Computed values

When a surface Ru atom (bonded to 9 Ru, and to S of the adsorbate; 0.2 Å above the adsorbate-free surface's top heavy atom) beside reacted SF6 (split into F3S (on Ru) and 3 × F (on Ru)) on clean Ru(0001) (areal coverage of 0.99 per square nanometer) is calculated with r2SCAN+rVV10 (remark: other products may be lower), the shortest bond length Ru-Ru is 2.74 Å, the longest bond length Ru-Ru is 2.77 Å and the bond length Ru-S (to the adsorbate) is 2.01 Å.